MoCo8 in I4/mmm was studied in DFT-PBEsol, where its bulk elastic modulus equals 250 GPa.
Within PET-OMat-S (machine-learned potential), WPt4 in I4/m is found to have a bulk elastic modulus of 262 GPa.
NbMo2C2N in Amm2 was studied in PET-OMat-S (machine-learned potential), where its bulk elastic modulus equals 333 GPa.
Within DFT-HSE06, TiRh7 in Fm-3m is found to have a bulk elastic modulus of 279 GPa.
ScTiP2 in P4/mmm was studied in SevenNet-0 (machine-learned potential), where its bulk elastic modulus equals 118 GPa.
Within DFT-HSE06, Ba2IrAuN in P4/mmm is found to have a bulk elastic modulus of 69 GPa.
Ti3C2N in I4/mmm was studied in PET-OMAD-S (machine-learned potential), where its bulk elastic modulus equals 261 GPa.
Sr2BN2H in R-3m was studied in DFT-PBEsol, where its bulk elastic modulus equals 41 GPa.
Within PET-MAD-S 1.6 (machine-learned potential), Ca2Sn2GeP in P4mm is found to have a bulk elastic modulus of 42 GPa.
MgZnCd3Te5 in P1 was studied in DFT-r2SCAN, where its bulk elastic modulus equals 41 GPa.
Within DFT-r2SCAN, BaBi2O6 in P-31m is found to have a bulk elastic modulus of 77 GPa.
CaSc2In3 in P4/mmm was studied in DFT-PBEsol, where its bulk elastic modulus equals 58 GPa.
Ga4AlN3As2 in Imm2 was studied in DFT-PBEsol, where its bulk elastic modulus equals 113 GPa.
Within DFT-PBEsol, MgGa2Se2STe in P1 is found to have a bulk elastic modulus of 34 GPa.
Within PET-MAD-S 1.6 (machine-learned potential), YZrZn2 in Amm2 is found to have a bulk elastic modulus of 71 GPa.
RbZnBiF6 in P312 was studied in DFT-PBEsol, where its bulk elastic modulus equals 27 GPa.
PtAgZn6 in P-6m2 was studied in DFT-PBEsol, where its bulk elastic modulus equals 129 GPa.
Within PET-OMAD-S (machine-learned potential), CdZn3SeTe3 in R3m is found to have a bulk elastic modulus of 49 GPa.
Within PET-MAD-S 1.6+D3(BJ) (machine-learned potential), NaAlP2Se3S3 in P1 is found to have a bulk elastic modulus of 28 GPa.
HfMn3P2 in I4mm was studied in DFT-PBEsol, where its bulk elastic modulus equals 180 GPa.
MnCo2Pt in P4/mmm was studied in DFT-PBEsol, where its bulk elastic modulus equals 213 GPa.
Within PET-OMAD-S (machine-learned potential), CrB-type YGe in Cmcm is found to have a bulk elastic modulus of 81 GPa.
LaLu3S4TeSe in P1 was studied in DFT-PBEsol, where its bulk elastic modulus equals 48 GPa.
Within DFT-PBEsol, Mn2CdGe in I4mm is found to have a bulk elastic modulus of 140 GPa.
Ti4RuPd in P4/mmm was studied in PET-MAD-S 1.6 (machine-learned potential), where its bulk elastic modulus equals 132 GPa.
Y2AgAu3In2 in P-4m2 was studied in DFT-PBEsol, where its bulk elastic modulus equals 102 GPa.
ScRh2PtB in P4/mmm was studied in DFT-PBEsol, where its bulk elastic modulus equals 218 GPa.
Within PET-MAD-S 1.6 (machine-learned potential), Ba2AgAs in R-3m is found to have a bulk elastic modulus of 25 GPa.
Within DFT-PBEsol, CsRb2Mg3H9 in R3m is found to have a bulk elastic modulus of 26 GPa.
Within DFT-PBEsol, Au4In7Sb in P-43m is found to have a bulk elastic modulus of 71 GPa.
Within Stillinger-Weber (force field), ZnHg2SSe2 in Cmc21 is found to have a bulk elastic modulus of 64 GPa.
HgCd3SeTe3 in P3m1 was studied in PET-OMAD-S+D3(BJ) (machine-learned potential), where its bulk elastic modulus equals 47 GPa.